Simulation summary

Within r²SCAN+D4, ordered In0.4Ga0.6P0.8As0.2 (Imm2) (remark: doubtful: it includes the strain energy of another functional's geometry) is found to have a formation energy from the elements of -0.43 eV per atom.
The (11-20) surface of ScCuOS (R-3m) (5.4 Å film) was studied in DFT (r2SCAN), where its γ_surf equals 0.98 J m⁻².
Within hybrid DFT (HSE06), the (100) Hf4CN surface (I41md) (t_film = 7.5 Å) is found to have a DOS near E_F (about ±0.2 eV) of 0.457 states/eV per atom.
Within hybrid DFT (HSE06), Sn3CuO4 (tin copper oxide) (Amm2) is found to have a DOS near E_F (about ±0.2 eV) of 0.154 states/eV per atom.